Computed values

With ωB97M-V//ωB97X-D3(BJ), we obtain for the gas-phase dissociative electron attachment e⁻ + SiMe2(tBu) → SiMe(tBu)⁻ + CH3 (remark: not checked against measurements) a thermodynamic threshold (T = 0 K) of 2.11 eV.
With transition-state theory on rev-vdW-DF2//r2SCAN+rVV10, we obtain for the reaction O-H* + O-MoO2Cl* → (O)2MoO2* + HCl (later ligand exchange; following O-H* + MoO2Cl2 → O-MoO2Cl* + HCl; the grafted Mo is bonded to one O and one OH of the surface) on amorphous InGaZnO4 with a surface OH concentration of 6.9 per nm² (cell cross-section 1.16 nm² parallel to the surface) (remark: r2SCAN+rVV10 missed its lab check on barriers; one patch of a glass that a learned potential made; the products lie above the transition state) a log10 of the rate coefficient for crossing the barrier, in s⁻¹, at 100 °C of 6.0, a log10 of the rate coefficient for crossing the barrier, in s⁻¹, at 200 °C of 7.4, a log10 of the rate coefficient for crossing the barrier, in s⁻¹, at 300 °C of 8.2 and a log10 of the rate coefficient for crossing the barrier, in s⁻¹, at 400 °C of 8.8.
Calculations on an In atom (neighbours O at 2.10, 2.13, 2.15, 2.17 and 2.20 Å; nearest metal In at 3.09 Å; 4.79 Å from the defect) at an O vacancy (charge +1; the missing O was bonded to 1 In and 3 Zn; nearest metals In at 1.6 Å, Zn at 2.0 Å, Zn at 2.2 Å, Zn at 2.6 Å and Zn at 3.0 Å) in In-Ga-Zn oxide (amorphous, 5:1:6 metal atomic ratio) with r²SCAN (remark: a learned potential made the glass; this form is never the stable one in HSE06) yield a s-projected atomic spin population (PAW sphere) of 0.002 electrons, a p-electron spin moment of the atom within its PAW sphere of 0.001 electrons and a l = 2 spin population in the atom's PAW augmentation sphere of 0.001 electrons.
Calculations on an O atom (in Cl3H2HfO3Ti; bonded to H, Hf and Ti) of the adsorbed product of the step Hf-O-H* + TiCl4 → Hf-O-TiCl3* + HCl (earlier: HfCl4 binds at O-H and loses Cl as HCl, then H2O replaces the grafted group's Cl with OH, releasing HCl (three times)) on α-cristobalite SiO2(101) with 4.9 single silanols per nm² (coverage 0.61 per nm²) with r2SCAN ΔSCF on r2SCAN+rVV10 geometries (remark: not checked against measurements; the product may have lower forms) yield a ΔBE(O 1s) vs. gas-phase H2O (reference O bonded to 2 H) of -1.65 eV, an initial-state contribution to the O 1s core-level shift relative to O bonded to 2 H in gas-phase H2O of 1.14 eV and a core-hole screening part of the O 1s CLS relative to O coordinated to 2 H in an isolated H2O molecule of -2.79 eV.
Calculations on gaseous Rh(PF3)3 (name: tris(trifluorophosphine)rhodium) with ωB97X-D3(BJ) yield a distance from the Rh centre to the nearest ligand P atom of 2.170 Å, a largest Rh–P separation between centre and ligand of 2.215 Å, a minimum P-Rh-P angle of 98 degrees and a widest P–Rh–P angle of 136 degrees.
Calculations on the reaction SiH2Cl2(g) → SiHCl2* + H* (dissociative adsorption) at two neighbouring atoms of a step's edge (bare Si and bare Si) on otherwise H-terminated Si(001)-(2×1) with nonrebonded SB steps (cell cross-section 4.73 nm² parallel to the surface) with r2SCAN+rVV10 yield a transition-state interatomic distance of the Si–Si bond made in the reaction of 3.35 Å, a TS distance between the H and Si atoms that become bonded of 1.82 Å, a transition-state interatomic distance of the Si–H bond broken in the reaction of 1.58 Å and a lower bound on the imaginary frequency of the transition state of 47 1/cm.
Calculations on the gas-phase ion-pair formation e⁻ + AsFCl → AsF⁺ + Cl⁻ + e⁻ with CCSD(T)//ωB97X-D3(BJ) (remark: not checked against measurements) yield a thermodynamic threshold (T = 0 K) of 9.01 eV.
With PBE0-D3(BJ)/SMD//B3LYP-D4, we obtain for the aqueous cleavage of the P-O bond of PO(OH)2-OPO(OH)2 (a cluster model of phosphosilicate glass) by acid hydrolysis with H3O⁺ (3 further explicit waters, etchant at 1 mol/L, associative path) (remark: this method missed its lab check; the change with temperature is unreliable; probably too high, as the hydronium must stay beside the bond) a log10 k (Eyring, per bond, k in s⁻¹, 80 °C, 1 M etchant) of -0.5 and a log10 k (Eyring, per bond, k in s⁻¹, 160 °C, 1 M etchant) of 0.9.
With transition-state theory on rev-vdW-DF2//r2SCAN+rVV10, we obtain for the reaction OH* + benzotriazole → C6H4N3* + H2O on OH-terminated amorphous Al2O3 (7.2 OH nm⁻²) (at a gas pressure of 10 Pa, in a 1.11 nm² simulation cell) (remark: this method missed its lab check on sticking probabilities; a higher saddle may lie on the way; includes a surface proton's move; one patch of a glass that a learned potential made; other bonds change too; the slab has a lower form) an Arrhenius activation energy of the reaction from the adsorbed state at 250 °C of 0.57 eV and a log10[k(250 °C)/s⁻¹] for the adsorbed precursor state reacting of 6.9.
With harmonic transition-state theory on RPBE//rev-vdW-DF2, we obtain for NH2_ads → NH_ads + H_ads on silicon-terminated tetragonal MoSi2(112) a log10(kf/s⁻¹) at 200 °C of -6.6, a log10(kf/s⁻¹) at 300 °C of -3.3, a log10(kf/s⁻¹) at 400 °C of -1.1 and a log10(k_rev/s⁻¹) at 300 °C, per site at unit coverages of -1.9.
With r2SCAN-D4//ωB97X-D3(BJ), we obtain for gaseous Mg(NMe2)⁺ (triplet, cation of: (dimethylamido)magnesium) (remark: a ground state's spin is unsure) a S–T gap E_singlet − E_triplet (without ZPVE) of 0.27 eV.
With rev-vdW-DF2, we obtain for the AlH(acetylacetonato) adsorbate on Al/Co-terminated CoAl(110) (acac: acetylacetonate) an Al–H bond distance in the adsorbate of 2.01 Å.
Calculations on S-site Se in free-standing 1T-SnS2 single layer with rev-vdW-DF2 (remark: such values missed their lab check) yield an E(2+/0) - E_VBM of -0.33 eV, an E_CBM - E(2+/0) of 1.81 eV and a defect level ε(+2/0) with respect to the vacuum level of -7.27 eV.
With PBEsol on rescaled r2SCAN geometries, we obtain for a freestanding (111) thin film (t = 0.62 nm) of Cu [Fm-3m] (3 layers of atoms, upper face decorated with ordered chlorine adatoms at an areal density of 9 nm⁻²) (remark: this method missed its lab check on elements' work functions) an average work function of the top and bottom surfaces of 5.02 eV.
Calculations on the surface reaction CH3CH* → CH2CH* + H* on the Si-terminated MnP-type RhSi(011) surface (axes b < a < c) with optB88-vdW//rev-vdW-DF2 (remark: not checked against measurements) yield a ΔE of reaction with adsorbates at infinite separation of 0.14 eV.
With r²SCAN, we obtain for a native Si interstitial in 4H-SiC (4H polytype, charge 0, Cs symmetry, local vibrational mode: the 4th highest of 4 found about its light atoms, mostly of atoms other than the defect's Si, in a phonon gap) (remark: its lab check passed, but had no case like this; further local modes may be missing) a ²⁸Si→³⁰Si isotope shift of the harmonic frequency for the defect's Si atom of -0.5 1/cm.
With ωB97X-D3(BJ), we obtain for gaseous SiMe2(NH2)⁺ (singlet, cation of: amidodimethylsilicon) a Si–C distance (center to ligand) of 1.824 Å, a r(Si-N) of 1.649 Å, a bond angle ∠(C–Si–C) of 123 degrees and a θ_C-Si-N of 118 degrees.
With HSE06, we obtain for near-interface oxygen vacancy in a-HfO2/a-InGaZn4O7 (d = 5.5 Å from interface 1 into a-InGaZn4O7, first shell 1 In / 3 Zn) (remark: one site in one model; one charge is only metastable; the glass itself may hold the carrier; a nearby site is lower; a lower state of another sort isn't counted; not converged with the cell's size; a lower structure may be missing; this method missed its lab check) a +2/+1 CTL referenced to the VBM of amorphous InGaZn4O7 of 2.77 eV, a (+2/+1) charge transition level below the CBM of amorphous InGaZn4O7 of -0.29 eV, a +2/+1 CTL referenced to the VBM of amorphous HfO2 of 2.46 eV and a (+2/+1) charge transition level below the CBM of amorphous HfO2 of 3.10 eV.
Calculations on gaseous FeI2(CO)3 (name: tricarbonyldiiodoiron) with ωB97M-V//ωB97X-D3(BJ) (remark: not checked against measurements; the double hybrid and the other functionals disagree; spin-contaminated; probably a little low, as the bonds to iodine come out too short) yield a VDE of the anion of 3.64 eV.
Calculations on the gas-phase dissociative ionization e⁻ + InMe2(vinyl) → InMe2⁺ + C2H3 + 2 e⁻ with ωB97M-V//ωB97X-D3(BJ) (remark: not checked against measurements) yield a thermodynamic threshold (T = 0 K) of 8.91 eV.
With scalar-relativistic r2SCAN, we obtain for an isolated neutral Se–Hg atom pair (spin treatment: unrestricted, state: lowest found) (remark: spin-contaminated, so the true ground state's may differ) a net number of unpaired electrons at 0.35 Å of 0.00, a net number of unpaired electrons at 0.6 Å of 0.00 and a net number of unpaired electrons at 0.7 Å of 0.00.
Calculations on the band of the bend of NH bonded to C and Hf (mixed with the bend of CH bonded to two C; C-C stretch of CH bonded to two C; the higher in wavenumber of 2 such; one mode per cell) at the reacting site after the step OH* + aniline → NHPh* + H2O on hydroxylated monoclinic HfO2(-111), with 2.3 terminal OH and 2.3 bridging OH per nm² (1.3 nm² cell) with r2SCAN+rVV10 (remark: not checked against measurements; the product may have lower forms) yield an out-of-plane IR intensity per cell of 19 km/mol.
With optB88-vdW//rev-vdW-DF2, we obtain for the reaction Ta(HBr)NBr4* → TaNBr4* + HBr* on N-terminated ε-TaN(10-11) (remark: this method puts whole depositions too far uphill) a ΔE of reaction with adsorbates at infinite separation of -2.04 eV.
Calculations on Al(CH3)F2 adsorbed on the Mo (110) facet with RPBE//rev-vdW-DF2 (remark: the same calculation in rev-vdW-DF2 missed its lab check on binding energies; some starts fell apart, so it may be short-lived) yield a ΔG_ads (harmonic approximation, 200 °C, 10 Pa) of 0.21 eV, a ΔG_ads (harmonic approximation, 300 °C, 10 Pa) of 0.47 eV and a ΔG_ads (harmonic approximation, 400 °C, 10 Pa) of 0.73 eV.
With optB88-vdW//r2SCAN+rVV10, we obtain for the reaction [S]* + Hf(NMe2)4 → NMe2* + [S]Hf(NMe2)3* (Hf(NMe2)4 = tetrakis(dimethylamido)hafnium) at a full inhibitor layer of benzenethiol (bound by PhSH → C6H5* + S* + ½ H2; 1.9 per nm²) on bare Ru(0001) (1.57 nm² cell) (remark: not checked against measurements) an energy of the adsorbed products relative to the separated reactants of 0.40 eV and a net reaction energy with reactants and products at infinite separation of 3.48 eV.
With B2GP-PLYP-D3(BJ)//ωB97X-D3(BJ), we obtain for the reaction AsOCl3(g) + e⁻ → AsCl3⁺(g) + O⁻(g) + e⁻ (remark: not checked against measurements) a thermodynamic threshold (T = 0 K) of 11.92 eV.
With r2SCAN+rVV10, we obtain for (001)-oriented polar orthorhombic Hf0.5Zr0.5O2 (space group Pca2_1) between short-circuited (110)-oriented tungsten electrodes (8 cation planes thick, ordered alloy, bcc W strained to fit the film, abrupt single-domain model, polarization counted from cubic fluorite, with 1 O added for each outermost cation at its top interface, polarized away from the top interface) (remark: not checked against measurements) a P⊥ (E = 0, mid-film structure, vs. cubic fluorite) of 54.1 μC/cm2, an electric displacement D at the film center of 53.6 μC/cm2, an εzz at the film center (relative to bulk at the same in-plane lattice) of -0.1 % and a mean bulk cation–anion polar displacement along the out-of-plane direction of 0.29 Å.
Calculations on the reaction [C4H9S]* + RuO4 → [C4H9S]ORuO3* at a full inhibitor layer of butanethiol (bound by BuSH → C4H9S* + ½ H2; 5.6 per nm²) on TiN (100), bare (at a gas pressure of 10 Pa, in a 1.78 nm² simulation cell) with transition-state theory on optB88-vdW//r2SCAN+rVV10 (remark: not checked against measurements; from a constrained structure, not a true saddle; other bonds change too; the reference layer relaxed to a lower form; the top may be a constrained point on the way into the layer; with estimated vibrations) yield a log10 of the backward rate constant (s⁻¹) at 250 °C of -13.6.
With r2SCAN+rVV10, we obtain for a 5-atom iridium nucleus on the clean TaC(100) surface (lowest-energy isomer identified, without surface reaction) (remark: this method missed its lab check; a larger cell may hold a lower, longer shape) an energy released per atom when isolated adatoms aggregate into the cluster (positive if exothermic) of 0.82 eV, an energy to remove one atom from the cluster as an isolated adatom of 0.97 eV, an energy per atom relative to the bulk metal of 1.08 eV, an E_bind per atom, free-atom reference (positive = stable) of 6.50 eV and an energy to split into supported clusters of 3 and 2 atoms of 0.82 eV.
Calculations on a C atom (bonded to 2 O and C) of intact adsorbed EtCOOH on clean Si-Co-Si trilayer-terminated CoSi2(111) (coverage = 0.91/nm2) with r2SCAN ΔSCF on r2SCAN+rVV10 geometries (remark: not checked against measurements; at best metastable, as a reacted form is lower) yield a C 1s XPS chemical shift from C bound to 2 O and one C in gas-phase CH3CH2COOH, with the work function of the surface before adsorption added of -2.03 eV, an initial-state part of the C 1s shift (relative to C bonded to 2 O and C in gaseous EtCOOH, after adding the adsorbate-free surface's work function) of 2.68 eV and a final-state (screening) part of the C 1s shift (relative to C bonded to 2 O and C in gaseous EtCOOH, after adding the adsorbate-free surface's work function) of -4.71 eV.
With ωB97M-V/SMD//B3LYP-D4 with no outer waters, we obtain for the aqueous conversion of [Zn(C4H4O6)(H2O)5] (octahedral, singlet, ligand bound by 1 carboxyl O, protonated at alcohol O ×2) to [Zn(C4H4O6)(H2O)3] (octahedral, singlet, ligand bound by 1 alcohol OH and 2 carboxyl O, protonated at alcohol O and coordinated alcohol O) (balanced by liquid water; ligand, in any protonation state: L-tartrate) (remark: not checked against measurements) a standard Gibbs energy change (ΔG°, 25 °C) of -7.2 kJ/mol.
Calculations on Nb single atom on pristine GaSe monolayer, free-standing (at its adsorption site) with r2SCAN+rVV10 yield a net Bader charge of Nb of 0.57 e, a m_Hirshfeld(Nb) of 3.73 μ_B, a total magnetization of 5 μ_B and a shortest Nb-Se distance of 2.64 Å.